Simulation summary

We ran r2SCAN+rVV10//rev-vdW-DF2 on the dissociation of adsorbed Ni(PF3)4 into adsorbed Ni(PF3)3 and PF3 on the Al-terminated NiAl(100) surface (remark: this method puts whole depositions too far uphill) and found that its reaction energy relative to isolated adsorbed species, without coadsorbate interactions is -3.39 eV.
We ran r2SCAN+rVV10 on B interstitial impurity inside a free-standing octahedral (1T) HfS2 monolayer (remark: the same atoms are lower as another defect; such values missed their lab check) and found that its trap level Et − Ev (2+/1+) is 0.44 eV, its trap depth Ec − Et (2+/1+) is 1.19 eV and its ε(+2/+1) vs. vacuum is -6.27 eV.